First-principles data

Formula & Space group & Case & Functional & Remark & Result & lab value \\
\hline
monoclinic TiSnSe$_{4}$ & #13 & nanosheet, 1 ML & HSE06+D3 & - & energy of cleavage 0.24 J m⁻² & - \\
monoclinic CsSnSb & #12 & - & PET-MAD-S 1.6 (machine-learned potential) & - & formation energy from the elements -0.47 eV per atom & - \\
orthorhombic Ni$_{5}$In$_{3}$Sn$_{2}$(1 1 0) & #63 & 7.9 Å slab & HSE & doubtful: it includes the strain energy of another functional's geometry & γ$_{surf}$ 1.39 J m⁻² & - \\
tetragonal Fe$_{3}$Pt$_{2}$Ni$_{7}$ & #115 & - & GGA-PBEsol & - & elastic modulus C$_{13}$ 186.9 GPa; elastic modulus C$_{33}$ 322.4 GPa; elastic modulus C$_{44}$ 138.5 GPa; largest on-site spin moment 2.967 μ_B; Poisson's ratio from the Hill-averaged bulk and shear moduli 0.303 & - \\
tetragonal SrIrCoSi$_{2}$(1 0 0) & #119 & 4.0 Å slab & GGA-PBEsol & - & γ$_{surf}$ 1.73 J m⁻² & - \\
MoPt2 & Immm & (100) surface, 9.6 Å film & r²SCAN & - & density of electronic states g(E) within roughly 0.2 eV on either side of the Fermi level 0.587 states/eV per atom & - \\
orthorhombic W$_{3}$Mo$_{3}$Al$_{2}$ & #25 & - & MS1 & - & cell volume per atom 15.1 Å³/atom & - \\
Hf4TaNb2C7 & Cm & - & GGA-PBEsol & - & density of electronic states g(E) within roughly 0.4 eV on either side of the Fermi level 0.264 states/eV per atom; ΔE$_{mix}$ vs. C2/m Hf$_{4}$Nb$_{3}$C$_{7}$ and C2/m Hf$_{4}$Ta$_{3}$C$_{7}$ -0.765 meV/atom & - \\
monoclinic Mg$_{2}$ZnTe$_{3}$ & #9 & - & r²SCAN & - & cell volume per atom 32.0 Å³/atom & - \\
trigonal BaSrPt(11$\bar{2}$0) & #156 & 4.4 Å slab & r²SCAN+D3(BJ) & - & EA 2.31 eV & - \\
rhombohedral LaYAsSb(11$\bar{2}$0) & #160 & 6.5 Å slab & HSE & doubtful: it includes the strain energy of another functional's geometry & γ$_{surf}$ 1.20 J m⁻² & - \\
rhombohedral HgZnSSe & #160 & neutral S monovacancy (VS), calculated in a cell of 28 atoms & GGA-PBEsol & - & calculated widest band gap in the vicinity of the Fermi level 0.315 eV; calculated energy separation between the highest filled and lowest empty states 0.315 eV & - \\
tetragonal NiCuZnAl & #99 & - & HISS & - & calculated energy band gap 0.00 eV & - \\
monoclinic Cd$_{8}$S$_{5}$Te$_{3}$ & #8 & neutral Te monovacancy (VTe) (site 3 of 3), pure-element reservoirs, 32-atom supercell & GGA-PBEsol & - & energy of formation 1.90 eV & - \\
Mn5PtC2 & Immm & - & AM05 & doubtful: it includes the strain energy of another functional's geometry & formation energy from the elements 0.06 eV per atom & - \\
monoclinic FePdNi$_{4}$(1 0 0) & #12 & 15.1 Å slab & optPBE-vdW & doubtful: it includes the strain energy of another functional's geometry & γ$_{surf}$ 2.25 J m⁻² & - \\
MnC₂O₆ & #148 & freestanding sheet, 1L & PBEsol+DMFT & - & largest persistent d-electron local moment in the paramagnet 2.977 μ_B; maximum instantaneous local moment of a d shell 3.171 μ_B & - \\
tetragonal Ni$_{2}$CuZn$_{5}$ & #139 & - & r²SCAN-L & - & density of electronic states g(E) within roughly 0.4 eV on either side of the Fermi level 0.398 states/eV per atom & - \\
trigonal SrLaIr$_{2}$Ga$_{2}$ & #164 & - & r²SCAN & - & calculated energy band gap 0.00 eV & - \\
Cu2SiS3 & Cmc21 & - & AK13 & - & calculated widest band gap in the vicinity of the Fermi level 1.783 eV; calculated energy separation between the highest filled and lowest empty states 1.783 eV & Cu2SiS3 (phase not stated): band gap 2.56 eV \\
orthorhombic La$_{5}$Ru$_{2}$Ga & #69 & substitutional Lu impurity at the La site (LuLa) (site 1 of 3), on 1 of 20 sublattice sites & HSE & - & density of electronic states g(E) within roughly 0.4 eV on either side of the Fermi level 0.724 states/eV per atom & - \\
tetragonal LuPb$_{2}$(1 0 0) & #139 & 7.7 Å slab & MS0 & doubtful: it includes the strain energy of another functional's geometry & γ$_{surf}$ 0.88 J m⁻² & - \\
orthorhombic ScHf$_{3}$Pt$_{2}$(1 1 0) & #26 & 7.9 Å slab & r²SCAN+SOC & - & E$_{vac}$ − E$_{F}$ 3.33 eV & - \\
NiCu2Al2 & Cm & (010) surface, 7.1 Å film & GGA-PBEsol & - & γ$_{surf}$ 1.94 J m⁻² & - \\